{"compound": "CdKCsS₂", "space_group": "P3m1, No. 156", "method": "GGA-PBEsol", "V/N [Å³/atom]": 31.4}